Relaxed structures from a DFT study of Y substituting for Hf at the (-111) twin boundary in monoclinic HfO2

They can include metastable forms and reference structures, such as a clean host or a free molecule. Learned potentials proposed many of the starting structures, and made any amorphous part.

A periodic cell (119 Hf, 240 O and 1 Y atoms, charge -1), relaxed in r2SCAN:
360
Lattice="10.2331 -6.5272 0 9.9524 6.5272 0 3.0351 1.2752 31.4417" pbc="T T T"
O 1.636 0.709 0.09
O 8.364 0.709 0.09
O 15.093 0.71 0.09
O 10.007 -2.729 0.316
O 6.503 3.799 0.316
O 13.232 3.799 0.316
O 6.253 -0.573 0.519
O 12.982 -0.573 0.518
O 9.478 5.954 0.519
Hf 9.933 -4.939 0.574
Hf 6.428 1.588 0.573
Hf 13.158 1.589 0.573
Hf 8.262 -1.379 0.785
Hf 14.991 -1.379 0.785
Hf 11.486 5.148 0.786
Hf 5.049 -2.067 1.193
Hf 11.779 -2.068 1.19
Hf 8.274 4.459 1.192
O 6.97 -2.938 1.28
O 13.699 -2.938 1.28
Hf 3.251 1.546 1.299
Hf 9.979 1.546 1.299
Hf 16.708 1.546 1.3
O 10.194 3.589 1.281
O 3.46 -0.615 1.634
O 10.189 -0.615 1.632
O 16.918 -0.614 1.633
O 11.498 -4.088 1.881
O 7.993 2.439 1.88
O 14.722 2.439 1.882
O 8.715 -4.899 2.199
O 5.211 1.627 2.198
O 11.94 1.627 2.197
O 7.982 -0.933 2.842
O 14.71 -0.932 2.841
O 11.205 5.595 2.844
O 5.204 -1.767 3.229
O 11.932 -1.767 3.227
O 8.428 4.76 3.228
O 3.01 1.335 3.469
O 9.739 1.335 3.467
O 16.467 1.335 3.468
Hf 3.186 -0.853 3.762
Hf 9.916 -0.853 3.759
Hf 16.645 -0.853 3.76
O 9.76 -2.893 3.877
O 6.255 3.634 3.875
O 12.984 3.634 3.877
Hf 11.709 -3.81 4.032
Hf 8.204 2.716 4.03
Hf 14.934 2.717 4.033
Hf 8.465 -4.454 4.206
Hf 4.961 2.074 4.204
Hf 11.69 2.074 4.203
O 10.414 -5.339 4.369
O 6.909 1.187 4.368
O 13.638 1.187 4.37
Hf 6.721 -0.845 4.458
Hf 13.451 -0.845 4.456
Hf 9.945 5.684 4.46
O 6.952 -3.037 4.766
O 13.679 -3.037 4.765
O 10.176 3.491 4.764
O 4.73 0.047 4.962
O 11.459 0.048 4.959
O 18.187 0.048 4.96
O 8.643 -0.741 5.347
O 15.371 -0.743 5.346
O 11.866 5.786 5.35
O 11.497 -3.357 6.018
O 7.993 3.17 6.015
O 14.722 3.172 6.019
O 8.695 -4.179 6.387
O 5.19 2.345 6.384
O 11.921 2.346 6.383
O 6.47 -1.072 6.602
O 13.198 -1.071 6.6
O 9.694 5.457 6.604
Hf 6.705 -3.266 6.921
Hf 13.432 -3.267 6.917
Hf 9.932 3.261 6.914
O 3.012 1.225 7.025
O 9.742 1.226 7.023
O 16.468 1.226 7.015
Hf 4.957 0.335 7.173
Hf 11.69 0.336 7.168
Hf 18.414 0.338 7.177
Hf 1.712 -0.327 7.363
Hf 8.442 -0.327 7.357
Hf 15.169 -0.325 7.356
O 3.663 -1.221 7.479
O 10.391 -1.219 7.476
O 17.119 -1.22 7.479
Hf 10.2 -3.253 7.607
Hf 6.696 3.272 7.602
Hf 13.426 3.271 7.607
O 10.438 -5.446 7.914
O 6.932 1.079 7.907
O 13.664 1.082 7.908
O 8.215 -2.341 8.12
O 14.945 -2.343 8.11
O 11.44 4.181 8.116
O 12.138 -3.163 8.493
O 8.635 3.368 8.486
O 15.363 3.361 8.497
O 4.753 0.757 9.166
O 11.491 0.757 9.158
O 18.201 0.768 9.16
O 1.953 -0.05 9.539
O 8.677 -0.043 9.537
O 15.402 -0.04 9.533
O 9.954 -3.477 9.742
O 6.457 3.043 9.741
O 13.182 3.045 9.745
O 6.494 -1.185 10.136
O 13.221 -1.185 10.131
Hf 6.677 0.846 10.063
Hf 13.423 0.85 10.075
Hf 20.139 0.862 10.073
O 9.724 5.351 10.139
Hf 8.44 -2.064 10.319
Hf 15.171 -2.065 10.306
Hf 11.67 4.459 10.316
Hf 11.927 -2.729 10.502
Hf 8.425 3.82 10.486
Hf 15.148 3.799 10.507
O 13.888 -3.628 10.629
O 10.376 2.897 10.62
O 17.104 2.909 10.64
Hf 3.463 0.867 10.773
Hf 10.213 0.859 10.75
Hf 16.915 0.872 10.774
O 10.401 -1.326 11.042
O 17.133 -1.317 11.026
O 13.627 5.206 11.042
O 11.708 -4.754 11.271
O 8.206 1.768 11.28
O 14.927 1.775 11.295
O 18.848 0.949 11.645
O 5.426 0.927 11.67
O 12.145 0.93 11.663
O 8.196 -1.564 12.3
O 14.93 -1.583 12.267
O 11.441 4.892 12.303
O 12.144 -2.43 12.642
O 8.661 4.093 12.612
O 15.362 4.105 12.645
O 3.224 0.628 12.895
O 9.948 0.635 12.874
O 16.666 0.633 12.911
O 9.94 -3.565 13.181
Hf 10.158 -1.534 13.213
Hf 16.887 -1.532 13.203
O 6.463 2.944 13.187
O 13.156 2.954 13.208
Hf 13.391 5 13.21
Hf 8.382 2.084 13.332
Hf 11.874 -4.434 13.446
Hf 15.09 2.109 13.463
Hf 5.173 1.414 13.704
Hf 11.877 1.4 13.71
Hf 18.617 1.391 13.691
O 20.574 0.529 13.836
Hf 6.981 -1.575 13.922
Hf 13.697 -1.571 13.894
Hf 10.209 4.965 13.914
O 13.854 0.546 13.972
O 7.178 0.6 14.025
O 13.779 -3.751 14.118
O 16.979 2.799 14.128
O 10.168 2.749 14.189
O 18.507 -0.722 14.411
O 5.059 -0.709 14.456
O 11.731 -0.704 14.451
O 15.604 -1.43 14.722
O 8.879 -1.333 14.79
O 12.128 5.252 14.776
O 11.619 -3.873 15.481
O 14.836 2.808 15.512
O 5.356 2.213 15.603
O 12.059 2.222 15.589
O 18.828 2.249 15.557
O 8.098 3.256 15.774
O 6.869 -1.922 16.126
O 13.444 -1.94 16.062
O 10.193 4.628 16.114
O 10.2 0.429 16.216
O 17.086 0.409 16.226
O 3.538 0.404 16.252
Hf 13.641 -4.066 16.358
Hf 16.884 2.418 16.374
Hf 10.115 2.499 16.406
Hf 18.473 -1.097 16.568
Hf 5.062 -0.943 16.627
Hf 11.751 -0.89 16.648
Hf 8.437 -0.532 16.764
Y 15.131 -0.508 16.755
Hf 11.674 6.02 16.776
Hf 10.195 -4.15 17.025
O 19.944 0.343 16.985
Hf 13.414 2.458 17.047
O 6.471 0.382 17.075
Hf 6.68 2.476 17.076
O 13.06 0.455 17.22
O 9.965 -1.936 17.287
O 13.19 4.596 17.306
O 16.697 -1.952 17.401
O 8.573 1.546 17.61
O 12.119 -4.966 17.657
O 15.339 1.667 17.673
O 4.621 2.6 18.004
O 11.341 2.637 18.005
O 18.124 2.559 17.988
O 12.104 -1.704 18.558
O 8.627 4.869 18.557
O 15.327 4.857 18.557
O 8.19 -0.857 18.89
O 11.421 5.692 18.902
O 14.912 -0.808 19.047
O 10.371 -3.903 19.223
O 6.864 2.622 19.245
O 13.568 2.646 19.238
Hf 10.16 -1.744 19.482
Hf 16.871 -1.704 19.51
O 3.635 0.331 19.542
O 10.359 0.327 19.496
Hf 13.373 4.801 19.497
O 17.092 0.342 19.553
Hf 11.895 -5.309 19.743
Hf 8.384 1.204 19.728
Hf 15.1 1.223 19.738
Hf 4.893 1.897 19.927
Hf 11.613 1.895 19.916
Hf 18.351 1.893 19.922
Hf 9.877 4.792 20.15
O 13.165 -3.773 20.183
Hf 6.658 -1.74 20.156
Hf 13.385 -1.73 20.168
O 9.651 2.745 20.159
O 16.401 2.762 20.169
O 6.421 0.44 20.463
O 19.882 0.447 20.469
O 13.125 0.465 20.486
O 8.64 -2.612 20.713
O 15.368 -2.64 20.732
O 11.847 3.918 20.717
O 11.421 -1.77 21.073
O 18.174 -1.785 21.075
O 14.657 4.74 21.07
O 8.602 0.702 21.722
O 15.321 0.737 21.745
O 11.825 7.231 21.738
O 4.671 1.566 22.11
O 11.385 1.584 22.105
O 18.128 1.575 22.112
O 6.884 -1.528 22.32
O 13.61 -1.522 22.326
O 10.108 5.005 22.332
Hf 6.649 0.658 22.614
Hf 13.372 0.671 22.619
Hf 20.105 0.658 22.619
O 10.352 -3.823 22.703
O 6.847 2.699 22.714
O 13.566 2.709 22.712
Hf 8.392 -2.935 22.884
Hf 15.12 -2.936 22.884
Hf 11.609 3.598 22.887
Hf 11.641 -2.277 23.05
Hf 8.138 4.249 23.053
Hf 14.866 4.248 23.053
O 16.414 -1.389 23.242
O 9.686 -1.392 23.253
Hf 3.155 0.652 23.317
Hf 9.881 0.653 23.313
Hf 16.607 0.656 23.316
O 12.912 5.138 23.252
O 13.151 -3.686 23.622
O 9.642 2.84 23.627
O 16.374 2.844 23.627
O 5.142 -0.266 23.84
O 11.863 -0.259 23.838
O 18.594 -0.263 23.842
O 7.933 0.595 24.209
O 14.659 0.601 24.218
O 21.389 0.603 24.216
O 15.321 -3.416 24.882
O 11.814 3.112 24.881
O 18.546 3.109 24.879
O 11.403 -2.592 25.237
O 7.897 3.936 25.242
O 14.627 3.934 25.24
O 3.389 0.87 25.474
O 10.115 0.871 25.473
O 16.844 0.872 25.475
Hf 13.381 -3.474 25.785
O 6.868 -1.437 25.806
O 13.595 -1.436 25.805
Hf 9.875 3.053 25.787
Hf 16.605 3.052 25.786
O 10.091 5.091 25.805
Hf 11.634 -0.57 26.003
Hf 18.362 -0.57 26.004
Hf 14.859 5.956 26.004
Hf 8.144 0.112 26.192
Hf 14.872 0.113 26.195
Hf 11.368 6.639 26.195
Hf 9.885 -3.491 26.443
O 6.176 0.988 26.387
O 12.901 0.989 26.39
O 19.632 0.988 26.391
Hf 6.38 3.037 26.444
Hf 13.107 3.037 26.444
O 9.658 -1.303 26.717
O 16.386 -1.302 26.718
O 12.882 5.224 26.718
O 11.858 -4.387 27.021
O 8.353 2.139 27.022
O 15.081 2.14 27.023
O 14.65 -3.537 27.4
O 11.145 2.991 27.401
O 17.875 2.99 27.399
O 11.878 -1.241 27.943
O 18.607 -1.242 27.944
O 15.102 5.286 27.944
O 7.928 -0.209 28.338
O 14.655 -0.209 28.341
O 11.152 6.318 28.34
O 10.123 -3.284 28.578
O 6.617 3.244 28.579
O 13.346 3.244 28.579
Hf 9.839 -1.1 28.876
Hf 16.568 -1.1 28.877
Hf 13.064 5.427 28.877
O 3.318 0.968 28.967
O 10.046 0.968 28.967
O 16.775 0.968 28.966
Hf 8.055 1.829 29.16
Hf 14.783 1.829 29.16
Hf 21.512 1.829 29.16
Hf 4.753 2.423 29.373
Hf 11.481 2.422 29.372
Hf 18.21 2.423 29.372
Hf 13.104 -1.144 29.539
Hf 9.6 5.383 29.539
Hf 16.329 5.383 29.539
O 6.224 0.929 29.69
O 12.951 0.929 29.691
O 19.68 0.929 29.691
O 13.028 -3.303 29.826
O 9.524 3.224 29.827
O 16.252 3.224 29.826
O 8.4 -1.954 30.13
O 15.129 -1.953 30.133
O 11.624 4.574 30.133
O 11.154 -0.942 30.365
O 17.883 -0.942 30.365
O 14.379 5.585 30.366
O 7.556 2.612 31.173
O 14.285 2.613 31.172
O 21.013 2.612 31.173

A periodic cell (120 Hf and 240 O atoms), relaxed in r2SCAN:
360
Lattice="10.2331 -6.5272 0 9.9524 6.5272 0 3.0351 1.2752 31.4417" pbc="T T T"
O 1.636 0.714 0.09
O 8.364 0.714 0.09
O 15.093 0.714 0.09
O 10.01 -2.724 0.314
O 6.506 3.804 0.314
O 13.235 3.804 0.314
O 6.254 -0.569 0.519
O 12.983 -0.569 0.519
O 9.479 5.959 0.52
Hf 9.933 -4.934 0.575
Hf 6.429 1.593 0.574
Hf 13.158 1.593 0.574
Hf 8.262 -1.375 0.784
Hf 14.991 -1.375 0.784
Hf 11.486 5.152 0.785
Hf 5.049 -2.061 1.196
Hf 11.779 -2.062 1.194
Hf 8.274 4.466 1.195
O 6.97 -2.933 1.282
O 13.699 -2.933 1.282
Hf 3.251 1.551 1.3
Hf 9.979 1.551 1.299
Hf 16.708 1.551 1.3
O 10.194 3.594 1.282
O 3.461 -0.61 1.636
O 10.189 -0.61 1.634
O 16.919 -0.61 1.635
O 11.499 -4.083 1.884
O 7.994 2.445 1.884
O 14.722 2.445 1.885
O 8.717 -4.893 2.2
O 5.212 1.632 2.2
O 11.941 1.633 2.199
O 7.983 -0.926 2.845
O 14.713 -0.925 2.844
O 11.207 5.601 2.846
O 5.205 -1.758 3.233
O 11.934 -1.758 3.231
O 8.429 4.769 3.232
O 3.013 1.342 3.471
O 9.741 1.342 3.47
O 16.47 1.342 3.471
Hf 3.19 -0.844 3.762
Hf 9.918 -0.845 3.759
Hf 16.649 -0.845 3.761
O 9.763 -2.885 3.881
O 6.258 3.642 3.879
O 12.987 3.642 3.88
Hf 11.712 -3.803 4.033
Hf 8.207 2.724 4.032
Hf 14.936 2.724 4.034
Hf 8.469 -4.445 4.204
Hf 4.964 2.082 4.203
Hf 11.693 2.083 4.201
O 10.416 -5.331 4.375
O 6.911 1.196 4.374
O 13.64 1.196 4.376
Hf 6.724 -0.836 4.459
Hf 13.454 -0.837 4.456
Hf 9.948 5.692 4.46
O 6.955 -3.029 4.77
O 13.683 -3.029 4.769
O 10.179 3.499 4.768
O 4.732 0.057 4.969
O 11.461 0.057 4.964
O 18.19 0.057 4.966
O 8.647 -0.733 5.35
O 15.376 -0.735 5.351
O 11.871 5.794 5.354
O 11.503 -3.348 6.024
O 7.997 3.181 6.021
O 14.727 3.182 6.024
O 8.7 -4.167 6.393
O 5.193 2.36 6.392
O 11.925 2.359 6.39
O 6.475 -1.061 6.608
O 13.204 -1.061 6.605
O 9.699 5.468 6.609
Hf 6.711 -3.255 6.92
Hf 13.44 -3.254 6.919
Hf 9.937 3.273 6.914
O 3.017 1.237 7.033
O 9.746 1.238 7.028
O 16.474 1.237 7.025
Hf 4.961 0.347 7.172
Hf 11.696 0.346 7.163
Hf 18.421 0.349 7.175
Hf 1.718 -0.315 7.36
Hf 8.448 -0.315 7.355
Hf 15.176 -0.315 7.356
O 3.667 -1.208 7.489
O 10.395 -1.207 7.482
O 17.124 -1.207 7.487
Hf 10.207 -3.241 7.606
Hf 6.7 3.285 7.604
Hf 13.431 3.283 7.607
O 10.445 -5.434 7.918
O 6.935 1.091 7.914
O 13.671 1.092 7.914
O 8.22 -2.329 8.127
O 14.948 -2.329 8.126
O 11.444 4.196 8.126
O 12.146 -3.147 8.502
O 8.641 3.377 8.493
O 15.37 3.373 8.502
O 4.758 0.768 9.175
O 11.499 0.766 9.16
O 18.213 0.775 9.167
O 8.681 -0.029 9.543
O 15.412 -0.028 9.548
O 1.956 -0.027 9.553
O 9.963 -3.468 9.75
O 6.463 3.063 9.75
O 13.187 3.06 9.751
O 6.5 -1.169 10.148
Hf 6.681 0.86 10.059
Hf 13.432 0.867 10.071
Hf 20.153 0.877 10.07
O 9.73 5.365 10.141
O 13.235 -1.168 10.159
Hf 8.448 -2.052 10.314
Hf 15.179 -2.052 10.318
Hf 11.676 4.474 10.315
Hf 11.937 -2.713 10.502
Hf 8.433 3.839 10.482
Hf 15.155 3.816 10.502
O 13.894 -3.612 10.64
O 10.379 2.915 10.635
O 17.112 2.922 10.647
Hf 10.224 0.872 10.743
Hf 3.472 0.883 10.78
Hf 16.928 0.885 10.769
O 10.408 -1.315 11.046
O 17.135 -1.305 11.054
O 13.631 5.221 11.051
O 11.714 -4.734 11.301
O 8.21 1.785 11.281
O 14.933 1.793 11.302
O 5.435 0.954 11.68
O 12.148 0.951 11.657
O 18.868 0.95 11.653
O 8.208 -1.563 12.307
O 14.949 -1.599 12.316
O 11.437 4.917 12.311
O 12.155 -2.409 12.649
O 8.658 4.116 12.627
O 15.369 4.117 12.649
O 3.23 0.647 12.909
O 9.962 0.64 12.878
O 16.674 0.646 12.91
O 9.945 -3.552 13.2
Hf 10.169 -1.521 13.209
Hf 16.901 -1.512 13.219
O 6.467 2.973 13.237
O 13.156 2.973 13.212
Hf 13.396 5.016 13.209
Hf 8.384 2.091 13.311
Hf 11.88 -4.403 13.447
Hf 15.094 2.126 13.442
Hf 5.176 1.419 13.712
Hf 11.889 1.41 13.696
Hf 18.625 1.403 13.677
Hf 6.993 -1.565 13.922
Hf 13.716 -1.554 13.919
O 13.851 0.569 13.93
O 20.598 0.562 13.899
Hf 10.217 4.978 13.924
O 7.184 0.611 14.02
O 13.767 -3.738 14.149
O 16.979 2.799 14.135
O 10.146 2.751 14.206
O 18.511 -0.695 14.43
O 5.07 -0.698 14.452
O 11.762 -0.714 14.461
O 8.892 -1.318 14.794
O 15.614 -1.303 14.803
O 12.13 5.244 14.78
O 11.615 -3.671 15.541
O 14.838 2.874 15.539
O 5.354 2.223 15.607
O 12.054 2.219 15.581
O 18.795 2.193 15.575
O 8.088 3.299 15.841
O 6.888 -1.937 16.129
O 13.605 -1.921 16.127
O 10.197 4.612 16.129
O 3.541 0.395 16.251
O 10.251 0.396 16.267
O 16.989 0.355 16.267
Hf 13.643 -4.076 16.378
Hf 16.875 2.419 16.368
Hf 10.115 2.479 16.41
Hf 18.471 -1.121 16.575
Hf 5.054 -0.982 16.611
Hf 11.761 -0.979 16.61
Hf 8.446 -0.541 16.77
Hf 15.17 -0.525 16.788
Hf 11.674 6.002 16.778
Hf 10.185 -4.157 17.029
O 19.931 0.326 16.987
Hf 13.411 2.424 17.025
O 6.461 0.364 17.052
O 13.181 0.371 17.05
Hf 6.666 2.445 17.087
O 9.944 -1.962 17.298
O 13.178 4.575 17.304
O 16.602 -1.929 17.379
O 12.101 -4.992 17.632
O 8.568 1.518 17.594
O 15.316 1.535 17.622
O 18.097 2.538 17.985
O 4.622 2.563 18.01
O 11.363 2.57 17.993
O 12.098 -1.702 18.539
O 8.584 4.835 18.548
O 15.324 4.829 18.541
O 8.18 -0.864 18.892
O 14.882 -0.83 18.925
O 11.405 5.67 18.899
O 10.36 -3.922 19.21
O 6.857 2.614 19.238
O 13.581 2.613 19.21
Hf 10.146 -1.755 19.48
Hf 16.861 -1.724 19.515
O 3.623 0.309 19.535
O 10.348 0.31 19.517
Hf 13.369 4.779 19.488
O 17.068 0.317 19.554
Hf 11.883 -5.333 19.737
Hf 8.378 1.186 19.732
Hf 15.095 1.202 19.74
Hf 4.88 1.875 19.934
Hf 11.611 1.875 19.924
Hf 18.341 1.874 19.922
O 9.648 2.734 20.132
O 16.382 2.741 20.142
Hf 9.868 4.774 20.149
O 13.152 -3.79 20.158
Hf 6.649 -1.755 20.152
Hf 13.369 -1.751 20.156
O 6.41 0.425 20.455
O 13.128 0.438 20.466
O 19.867 0.428 20.456
O 8.625 -2.634 20.698
O 15.345 -2.628 20.708
O 11.845 3.893 20.7
O 11.423 -1.804 21.055
O 7.931 4.722 21.067
O 14.653 4.717 21.056
O 8.592 0.701 21.718
O 15.314 0.705 21.728
O 11.815 7.223 21.726
O 4.659 1.564 22.1
O 11.382 1.567 22.097
O 18.116 1.563 22.098
O 6.876 -1.541 22.31
O 13.599 -1.538 22.315
O 10.101 4.987 22.313
Hf 6.643 0.648 22.615
Hf 20.099 0.646 22.616
Hf 13.368 0.651 22.62
O 10.341 -3.837 22.697
O 6.834 2.691 22.701
O 13.562 2.693 22.7
Hf 8.385 -2.947 22.884
Hf 15.111 -2.944 22.889
Hf 11.607 3.583 22.886
Hf 11.634 -2.291 23.05
Hf 8.132 4.235 23.055
Hf 14.86 4.236 23.051
O 9.68 -1.401 23.229
O 16.408 -1.4 23.231
O 12.906 5.126 23.233
Hf 3.146 0.641 23.315
Hf 9.875 0.642 23.314
Hf 16.603 0.643 23.314
O 13.143 -3.697 23.618
O 9.637 2.829 23.619
O 16.367 2.83 23.617
O 5.132 -0.274 23.828
O 11.856 -0.271 23.83
O 18.588 -0.274 23.831
O 7.928 0.582 24.201
O 14.655 0.585 24.206
O 21.384 0.584 24.205
O 15.315 -3.421 24.875
O 11.811 3.105 24.873
O 18.54 3.105 24.872
O 11.396 -2.598 25.229
O 7.891 3.929 25.233
O 14.621 3.929 25.23
O 3.382 0.862 25.465
O 10.109 0.862 25.465
O 16.839 0.862 25.465
Hf 13.376 -3.482 25.786
O 6.862 -1.444 25.8
O 13.589 -1.444 25.8
Hf 9.872 3.045 25.787
Hf 16.601 3.045 25.785
O 10.085 5.083 25.801
Hf 11.631 -0.578 26.004
Hf 18.359 -0.578 26.005
Hf 14.855 5.949 26.004
Hf 8.139 0.105 26.195
Hf 14.867 0.105 26.196
Hf 11.363 6.632 26.196
Hf 9.881 -3.496 26.443
O 6.171 0.983 26.376
O 12.898 0.983 26.378
O 19.628 0.983 26.378
Hf 6.376 3.031 26.445
Hf 13.105 3.031 26.443
O 9.655 -1.309 26.714
O 16.383 -1.309 26.715
O 12.879 5.218 26.714
O 11.853 -4.391 27.016
O 8.348 2.135 27.016
O 15.077 2.136 27.016
O 14.648 -3.546 27.395
O 11.144 2.982 27.394
O 17.872 2.981 27.393
O 11.875 -1.242 27.941
O 18.604 -1.242 27.941
O 15.099 5.286 27.941
O 7.924 -0.21 28.333
O 14.652 -0.21 28.335
O 11.148 6.317 28.334
O 10.12 -3.287 28.574
O 6.615 3.241 28.575
O 13.344 3.24 28.574
Hf 9.838 -1.101 28.876
Hf 16.567 -1.1 28.877
Hf 13.063 5.426 28.877
O 3.314 0.968 28.967
O 10.042 0.967 28.967
O 16.771 0.968 28.966
Hf 8.053 1.829 29.162
Hf 14.781 1.829 29.162
Hf 21.51 1.829 29.162
Hf 4.751 2.421 29.374
Hf 11.48 2.421 29.373
Hf 18.208 2.421 29.373
Hf 13.103 -1.144 29.54
Hf 9.599 5.383 29.54
Hf 16.328 5.383 29.539
O 6.223 0.929 29.691
O 12.951 0.929 29.692
O 19.68 0.929 29.692
O 13.027 -3.303 29.825
O 9.522 3.224 29.824
O 16.251 3.224 29.824
O 8.399 -1.957 30.124
O 15.128 -1.955 30.127
O 11.623 4.571 30.126
O 11.153 -0.942 30.365
O 17.882 -0.942 30.365
O 14.378 5.585 30.365
O 7.556 2.615 31.173
O 14.285 2.615 31.173
O 21.013 2.615 31.173
